DFT results

crystal & space group & system & method & formation energy [eV] \\
\hline
Y$_{3}$PO$_{3}$ & P$\bar{1}$ & neutral native oxygen interstitial, pure-element reservoirs, 28-atom supercell & SevenNet-0+D3(BJ) (machine-learned potential) & -2.3 \\
Zr$_{4}$Bi$_{3}$ & I$\bar{4}$3d & neutral vacant zirconium site, 28-atom supercell, Zr-rich conditions & PET-OMAD-S (machine-learned potential) & 0.8 \\